First-principles data

Mg3CdHf4Ni6 (Pm)
functional: PET-OMat-S (machine-learned potential)
bulk modulus B0: 108 GPa